DFT results

According to r2SCAN+rVV10, non-crystalline germanium-arsenic-selenium (29 at.% Ge, 38 at.% As and 33 at.% Se) (remark: a learned potential made the glass) has a harmonic heat capacity (500 K) of 0.323 J/(g K) and a harmonic heat capacity (600 K) of 0.325 J/(g K).
According to r2SCAN+rVV10, non-crystalline Ta-doped TiO2 (14 cation % Ta) (remark: a learned potential made the glass) has a harmonic heat capacity (500 K) of 0.679 J/(g K) and a harmonic heat capacity (600 K) of 0.705 J/(g K).
At the r2SCAN+rVV10 level, non-crystalline Ti-Ta-Zn-O (cation ratio Ti:Ta:Zn = 73:14:13) (remark: a learned potential made the glass) shows a harmonic heat capacity (100 K) of 0.205 J/(g K), a harmonic heat capacity (150 K) of 0.324 J/(g K), a harmonic heat capacity (200 K) of 0.418 J/(g K), a harmonic heat capacity (250 K) of 0.489 J/(g K), a harmonic heat capacity (300 K) of 0.541 J/(g K) and a harmonic heat capacity (400 K) of 0.609 J/(g K).
At the r2SCAN+rVV10 level, amorphous C34Si29H19N18 at 2.584 g/cm³ (remark: a learned potential made the glass) shows a harmonic heat capacity (100 K) of 0.170 J/(g K), a harmonic heat capacity (150 K) of 0.337 J/(g K), a harmonic heat capacity (200 K) of 0.501 J/(g K), a harmonic heat capacity (250 K) of 0.651 J/(g K), a harmonic heat capacity (300 K) of 0.783 J/(g K) and a harmonic heat capacity (400 K) of 0.991 J/(g K).
At the r2SCAN+rVV10 level, non-crystalline Y26.2Sc8.7Zr3.7Hf2.9O43.8N14.6 (remark: a learned potential made the glass) shows a harmonic heat capacity (100 K) of 0.182 J/(g K), a harmonic heat capacity (150 K) of 0.280 J/(g K), a harmonic heat capacity (200 K) of 0.353 J/(g K), a harmonic heat capacity (250 K) of 0.404 J/(g K), a harmonic heat capacity (300 K) of 0.439 J/(g K) and a harmonic heat capacity (400 K) of 0.482 J/(g K).
At the r2SCAN+rVV10 level, non-crystalline tin-germanium-tellurium (12 at.% Sn, 25 at.% Ge and 63 at.% Te) (remark: a learned potential made the glass) shows a harmonic heat capacity (100 K) of 0.180 J/(g K), a harmonic heat capacity (150 K) of 0.200 J/(g K), a harmonic heat capacity (200 K) of 0.209 J/(g K), a harmonic heat capacity (250 K) of 0.213 J/(g K), a harmonic heat capacity (300 K) of 0.215 J/(g K) and a harmonic heat capacity (400 K) of 0.218 J/(g K).
According to r2SCAN meta-GGA, amorphous Mo62B38 (remark: a learned potential made the glass) has a harmonic heat capacity (500 K) of 0.359 J/(g K) and a harmonic heat capacity (600 K) of 0.368 J/(g K).
According to r2SCAN+rVV10, non-crystalline Si/Zr/Ta-doped HfO2 (9 cation % Si, 9 cation % Zr and 5 cation % Ta) (remark: a learned potential made the glass) has a harmonic heat capacity (500 K) of 0.351 J/(g K) and a harmonic heat capacity (600 K) of 0.364 J/(g K).